Simulation summary

compound, space group, system, method, remark, result
anatase-type TiO2 containing 2 oxygen vacancies and 2 Ti-site Zn for every 8 formula units, -, "relaxed to zero stress, lowest-energy configuration sampled, SG P21", r2SCAN+rVV10, not checked against measurements; the anatase cell is probably only metastable; the anatase cell is partly reconstructed, average Ti–ligand bond length 1.877 Å; shortest bond distance involving titanium 1.783 Å; effective CN of Ti atoms 4.6; maximum deviation of titanium from its ideal crystallographic position 0.93 Å; average Zn–ligand bond length 2.005 Å; shortest bond distance involving zinc 1.911 Å
adsorbed cyclo-CH2CH2CH2CH2CH2CH2CHCH on the (111) surface of iridium, -, -, rev-vdW-DF2, this method missed its lab check, adsorption energy ΔE_ads (exothermic negative) -1.67 eV; formation energy ΔEf with respect to gaseous CH4 and H2 5.19 eV
rocksalt MgO with 4 Mg replaced by Be in a supercell of 16 formula units, -, "single quasirandom P1 structure, (001) thin film at a biaxial misfit strain of 0%, pseudocubic lattice parameters a ≤ b", LDA, not checked against measurements; includes local shifts around the defects, polar displacement parallel to a averaged over magnesium sites 0.043 Å; average polar displacement of Mg along b 0.047 Å; avg. Mg polar shift ∥ c 0.068 Å; polarization estimated from nominal ionic charges 49.7 μC/cm2
gas-phase dissociation SbH2(iPr) → SbH2 + iPr, -, -, r2SCAN-D4//ωB97X-D3(BJ), not checked against measurements, D_0 1.86 eV
bare AlN(10-10), -, "band of the antisymmetric deformation of CH3 bonded to N (mixed with the umbrella of CH3 bonded to N; the lower in wavenumber of 2 such; 2 modes per cell) at the reacting site after the step SiMe3(NMe2) → SiMe3* + NMe2*, slab model with a cell area of 0.9 nm²", PBEsol, "not checked against measurements; the product may have lower forms; rough, from few k-points", "integrated IR absorption intensity per cell, summed over both in-plane polarisations 20 km/mol"
substitutional Pt at the Si site 3.3 Å below the Ni/Si-terminated NiSi(010) surface, -, unit cell with b < a < c, rev-vdW-DF2, this method missed its lab check on pure metals, "ΔE_sub (Pt from Pt(s), Si to Si(s)) 1.01 eV; solute segregation energy (zero at the corresponding site 5.0 Å deep, negative where this site is more stable) -0.50 eV"
the reaction Ta((CH3)3CNH)(NH3)* → Ta((CH3)3CNH2)(NH2)* on N-terminated ε-TaN(10-11), -, -, rev-vdW-DF2, this method puts whole depositions too far uphill, energy of reaction with all species adsorbed separately -0.07 eV
diamond cubic Si, Fd-3m, "F_i–B_Si complex, charge 0, atom: B with 4 Si at 2.01 to 2.09 Å, part of the defect", r2SCAN ΔSCF, "such values missed their lab check, which had only other elements; one k-point can split like atoms by about 0.3 eV", ΔEB(B 1s) relative to B_Si (q = -1) 0.26 eV; initial-state contribution to the B 1s core-level shift relative to substitutional B on the Si site in charge state -1 0.21 eV; core-hole screening contribution to the B 1s binding-energy shift with respect to substitutional B_Si with charge -1 0.05 eV
dissociative electron attachment to gas-phase RuH(CO)3 producing RuH(CO)2⁻ and CO, -, -, B2GP-PLYP-D3(BJ)//ωB97X-D3(BJ), not checked against measurements, thermodynamic threshold (T = 0 K) -0.50 eV
gas-phase reaction Hf(GeH3)Cl3 → HfCl3 + GeH3, -, -, a collision-limit estimate on CCSD(T)//PBE0-D3(BJ), not checked against measurements, log₁₀ of the upper-bound high-pressure-limit rate coefficient in s⁻¹ at 200 °C -10.3; log₁₀ of the upper-bound high-pressure-limit rate coefficient in s⁻¹ at 300 °C -5.4; log₁₀ of the upper-bound high-pressure-limit rate coefficient in s⁻¹ at 400 °C -1.9
amorphous InGaZnO4 of low density (5.53 g/cm³), -, "In atom (neighbours O at 2.05, 2.30, 2.33 and 2.35 Å; nearest metal In at 3.22 Å; 2.09 Å from the defect) with the most spin in its sphere at an O vacancy (charge +1; the missing O was bonded to 3 In; nearest metals In at 2.1 Å, In at 2.3 Å, In at 2.4 Å, Ga at 3.6 Å and Zn at 3.7 Å)", HSE06 on r2SCAN geometries, not checked against measurements; a learned potential made the glass; this method's Ga and In couplings were 30 to 70% too small in two measured radicals; the isotropic part lacks core polarization; this form is never the stable one in HSE06, Fermi contact term for ¹¹⁵In 5470 MHz; smallest-magnitude principal value of the ¹¹⁵In hyperfine tensor 5405 MHz; ¹¹⁵In HFCC (intermediate-magnitude principal component) 5410 MHz; ¹¹⁵In hyperfine interaction along the principal axis of strongest coupling 5595 MHz
SiCl2I2* → SiClI2* + Cl* on the Si-terminated C54-TiSi2(111) surface, -, -, RPBE//rev-vdW-DF2, -, ETS − E(gas-phase reactant) 1.28 eV
gaseous Fe(CO)3(PH3)⁺, -, "doublet, cation of: tricarbonyl(phosphine)iron", ωB97X-D3(BJ), a ground state's spin is unsure, Hirshfeld spin on the phosphine ligand -0.01
the gas-phase dissociation ZrCl3(dmp) → ZrCl3 + dmp, -, dmp: 3-dimethylaminopropyl, PBE0-D3(BJ)//ωB97X-D3(BJ), not checked against measurements, D_0 3.64 eV
D513 Ni2Al3(11-20) with one adsorbed F atom per cell, -, 135 Å² surface cell, r2SCAN, not checked against measurements, fraction of reflected electrons with conserved in-plane wavevector 0.84; fraction of electrons undergoing interband reflection 0.21
CFCOH adsorbed on Ru(0001), -, -, optB88-vdW//rev-vdW-DF2, the same calculation in rev-vdW-DF2 missed its lab check, "adsorption energy ΔE_ads (exothermic negative) -4.35 eV; E_f (vs. H2O(g), CH4(g), HF(g), H2(g)) 2.72 eV"
"P42/nmc tetragonal ZrO2, Al on 18.8% of cation sites, compensating O vacancies on 4.69% of O sites", -, "fully relaxed, single Zr26Al6O61 SQS", LDA, "the same calculation in r2SCAN+rVV10 missed its lab check; the tetragonal cell is distorted, and is tetragonal only on average", mean static k value at fixed strain 25.3; smallest eigenvalue of the static εr tensor at zero strain change 20.8; intermediate principal value of the clamped static dielectric tensor 27.1; greatest principal value of the static relative permittivity tensor at zero strain change 28.1
gas-phase protolysis CoCp(CO)2 + CH3OH → Co(CH3O)(CO)2 + CpH, -, -, PW6B95-D3(BJ)//ωB97X-D3(BJ), the same calculation in ωB97M-V missed its lab check on transition metals' reaction enthalpies, enthalpy of reaction at 298 K 141.4 kJ mol⁻¹
the hcp Ru(0001) / about 10 Å of melt-quenched TiN / hcp Ru(0001) junction, -, "the lowest in energy of 3 small samples, listed from the bottom up, close-packed rows parallel", r2SCAN + Landauer transport, this method missed its lab check on sharp joins of pure metals; a learned potential made the glass, "areal resistance 4.37 fΩ m²; ⟨R⟩, average electron reflection probability 88.1 %; G/A (Landauer) 0.2017 ×10¹⁵ S/m²"
aqueous [Ru(C3H4N2)(H2O)5]³⁺, -, "octahedral, doublet, ligand bound by 1 ring N, protonated at ring N; ligand, in any protonation state: pyrazole", ωB97M-V/SMD//B3LYP-D4 with no outer waters, -, "HOMO energy level (E_HOMO) -10.057 eV; LUMO energy level (E_LUMO, potentially a diffuse state) -1.973 eV; solvation free energy (continuum model) -1834.4 kJ mol⁻¹; dipole moment about the center of mass 9.95 D"
antipolar orthorhombic (Pbca) ZrO2 with Nb on 3.12% of the cation sites and N on 1.56% of the anion sites, -, "stress-free, one quasi-random Zr31NbO63N cell", r2SCAN+rVV10, -, average effective coordination number of N 1.9; mean bond distance of N to its bonded neighbours 1.934 Å
reaction Ti(CH3C(CH2)CH3)(N(CH3)2)2Cl* → Ti(N(CH3)2)2Cl* + CH3C(CH2)CH3* on Al-terminated Al3Ti(110), -, -, r2SCAN+rVV10//rev-vdW-DF2, this method puts whole depositions too far uphill, energy of reaction with all species adsorbed separately -0.38 eV
polar orthorhombic (Pca21) ZrO2, -, "in-plane cell vectors of the polar phase's (001) plane scaled by 0% biaxial strain, own orientation of lowest energy", r2SCAN+rVV10, -, average effective coordination number of Zr 6.8; mean bond distance of Zr to its bonded neighbours 2.147 Å; average effective coordination number of O 3.4; mean bond distance of O to its bonded neighbours 2.145 Å
"ZrCl4 adsorbed on fluorinated rutile SnO2(110), with 4.7 terminal F and 4.7 bridging F per nm²", -, "coverage 0.78 per nm², intact", RPBE-D3//r2SCAN+rVV10, "not checked against measurements; partly dissociated, with a bond stretched by over 18%; depends on the slab's thickness; a bond of the surface opens", adsorbate binding energy Eb (more negative = stronger binding) -0.80 eV
gas-phase reaction SnBr → Sn + Br, -, -, a collision-limit estimate on PBE0-D3(BJ), not checked against measurements; spin-orbit coupling is treated only roughly, log₁₀ of the upper-bound high-pressure-limit rate coefficient in s⁻¹ at 200 °C -21.0; log₁₀ of the upper-bound high-pressure-limit rate coefficient in s⁻¹ at 300 °C -14.9; log₁₀ of the upper-bound high-pressure-limit rate coefficient in s⁻¹ at 400 °C -10.7
β-Si3N4, -, "P_Si, charge -2, spin 1/2, about C1 symmetry, nucleus: P with 2 N at 1.73 to 1.76 Å, part of the defect and with the most spin", r2SCAN on HSE06 geometries, this charge is never the stable one; the isotropic part lacks core polarization, isotropic component of the phosphorus-31 hyperfine tensor 444 MHz; axial hyperfine parameter b of phosphorus-31 (with A∥ = a + 2b) 256 MHz
ordered Hf0.5Zr0.5O2, Pc, "H_i–F_O complex, polar orthorhombic phase, Hf and Zr in alternate (001) planes, charge +1, spin 1/2, on the O site with 1 Hf and 2 Zr at a mean 2.11 Å, about C1 symmetry, nucleus: Zr with 6 O at 2.10 to 2.40 Å and 1 F at 2.20 Å, with the most spin", DD-PBE0 on HSE06 geometries, not checked against measurements; this charge is never the stable one, ⁹¹Zr quadrupole coupling constant CQ 21.4 MHz
"Pca21-phase Hf0.5Zr0.5O2 with W on 6.25% and vacancies on 3.12% of the cation sites, the vacancies compensating the dopant charge", -, "fully relaxed, single Zr15Hf14W2O64 SQS", PBEsol, not checked against measurements, arithmetic mean of the Voigt and Reuss bulk moduli 185 GPa; VRH shear modulus 98 GPa
conversion of [Ba(H2O)9]²⁺ to dissolved [Ba(C4H4O6)(H2O)7] in water with uptake of one C4H4O6²⁻ and loss of 2 H2O, -, "ligand, in any protonation state: L-tartrate", ωB97M-V/SMD//B3LYP-D4 with no outer waters, this method missed its lab check; the method's mean absolute error on like measurements is 8.1 log units, log10 of the association constant at 25 °C 2.5; standard Gibbs free energy of reaction at 25 °C -14.0 kJ mol⁻¹
amorphous Ga-Zn oxide (Ga:Zn = 2:1), -, "Ga atom (with a share of the trapped electrons; neighbours O at 1.87, 1.89 and 1.97 Å; nearest metal Ga at 2.38 Å; 3.97 Å from the defect) at interstitial H (charge -1; as a hydroxyl; nearest metals Ga at 2.4 Å, Ga at 2.4 Å, Ga at 2.5 Å, Ga at 2.5 Å and Ga at 2.6 Å)", r2SCAN, "such values missed their lab check; a learned potential made the glass; metals trap two of the electrons, and in HSE06 such forms are almost never as stable as charge +1", ⁷¹Ga NMR quadrupolar coupling parameter C_Q 29.5 MHz; electric-field-gradient (EFG) asymmetry η 0.33
bare (0001) face of alpha-phase Al2O3, -, "ligand transfer O* + COCl2 → O-COCl* + Cl*, which hands Cl to a top Al atom (originally bonded to 3 O), in-plane supercell area: 1.37 nm2", ωB97M-V//r2SCAN+rVV10, not checked against measurements; the barrier may be largely the molecule's release from another site, activation energy from the adsorbed state 0.92 eV; energy of the TS referenced to the separated reactants -0.08 eV; activation energy of the reverse reaction 2.37 eV
CH3CH2CH2* → CH3CHCH2* + H* on Co(0001), -, -, harmonic transition-state theory on rev-vdW-DF2, this method missed its lab check on barriers, "base-10 logarithm of the forward reaction rate constant in s⁻¹ at 200 °C 12.2; base-10 logarithm of the forward reaction rate constant in s⁻¹ at 300 °C 12.3; base-10 logarithm of the forward reaction rate constant in s⁻¹ at 400 °C 12.4; log10(k_rev/s⁻¹) at 300 °C, per site at unit coverages 8.5"